First-principles data

| formula | symmetry | system | functional | remark | result |
|---|---|---|---|---|---|
| ordered CoSn0.5Ge0.5 | P2_1/c | - | LDA | doubtful: it includes the strain energy of another functional's geometry | formation energy per atom -0.2 eV/atom |
| LaPtAs | P6_3/mmc | - | MS1 | - | density of states within about 0.4 eV of the Fermi energy 0.320 states/eV per atom |
| Mg3ZrCu4 | R-3m | Mo_Zr center, 1 in 4 | PET-MAD-S 1.6 (machine-learned potential) | - | energy of substitution 1.6 eV |
| AgCuAl2S4 | I-42m | In substituting for Al, 1 in 8 | r2SCAN | - | energy of substitution 1.3 eV |
| NaAlSe2 | C2/m | - | PET-MAD-S 1.6 (machine-learned potential) | - | formation energy per atom -1.2 eV/atom |
| Ni2SiO4 spinel | - | Rh_Ni center, 1 in 16 | PBEsol | - | computed max. energy gap near EF 0.711 eV; computed gap between the highest occupied and lowest unoccupied levels 0.000 eV |
| Zr4Zn2InGa | Cmmm | - | PBEsol | - | mass density 7.519 g/cm3; mean NN distance 2.942 Å; average distance from In to its 12 nearest neighbors 3.000 Å; average distance from Ga to its 12 nearest neighbors 2.973 Å |
| rhodplumsite (Rh3Pb2S2) | - | In_Pb center (6-fold site), 1 in 8 | SCAN | doubtful: the average over energy may be far from the value at the Fermi level itself, and can even change the other way | density of states within about 0.4 eV of the Fermi energy 0.436 states/eV per atom |